Simulation summary

(1 0 0) SrCuGaN surface in P4/nmm, 15.0 Å thick layer by OFR2 (remark: doubtful: it includes the strain energy of another functional's geometry) => γ_surf 1.1 J m⁻²
BaSrZnP2 in Cmc21, (110) surface, 8.2 Å film by HSE06 => mean nearest-neighbor separation 2.616 Å, geometric slab thickness excluding atomic radii 8.349 Å, shortest interatomic distance 2.291 Å
Sc4Cu2ZnAl in R-3m by rev-vdW-DF2 (remark: doubtful: it includes the strain energy of another functional's geometry) => formation energy from the elements -0.4 eV atom⁻¹
HfZrW2C4 in C2/m by r2SCAN => density of states N(E) averaged over approximately EF ± 0.2 eV 0.276 states/eV per atom